DFT results

1. amorphous GaZnO_x (Ga/Zn = 5/1), Ga atom (bonded to 5 O; 3.57 Å from the defect) at two interstitial H from a split H2 (charge 0; as one H on metal and a hydroxyl; the metals nearest to either H are Ga at 1.6 Å, Ga at 2.4 Å, Ga at 2.5 Å, Zn at 2.8 Å and Ga at 3.0 Å): LAK on r²SCAN geometries (remark: such values missed their lab check; a learned potential made the glass; the sign means little, as η is near 1) ⁷¹Ga quadrupolar coupling constant C_Q 13.8 MHz
2. amorphous GaZnO_x (Ga/Zn = 2/1), Ga atom (bonded to 4 O at 1.88 to 1.94 Å), quenched structure 3, no defects: r²SCAN (remark: such values missed their lab check; a learned potential made the glass) ⁷¹Ga quadrupolar coupling constant C_Q 21.0 MHz, asymmetry ηQ of the quadrupole coupling tensor 0.80